DFT results

Zn$_2$CaAs$_2$ in P$\bar{3}$m1 was studied in r2SCAN, where its per-atom electron population of the occupied Zn(3d) states equals 10, its centre of gravity of the occupied Zn 3d states with respect to the top of the valence band equals -7.51 eV, its per-atom electron population of the occupied As(4s) states equals 1.8, its centre of gravity of the occupied As 4s states with respect to the top of the valence band equals -11.16 eV, its per-atom electron population of the occupied As(4p) states equals 4.8 and its centre of gravity of the occupied As 4p states with respect to the top of the valence band equals -2.87 eV.
MgSrBaSb$_2$ in Cmc2$_1$ was studied in r²SCAN+rVV10, where its per-atom electron population of the occupied Ba(5p) states equals 6.0, its centre of gravity of the occupied Ba 5p states with respect to the top of the valence band equals -13.65 eV, its per-atom electron population of the occupied Sb(5s) states equals 1.8, its centre of gravity of the occupied Sb 5s states with respect to the top of the valence band equals -8.42 eV, its per-atom electron population of the occupied Sb(5p) states equals 4.9 and its centre of gravity of the occupied Sb 5p states with respect to the top of the valence band equals -1.49 eV.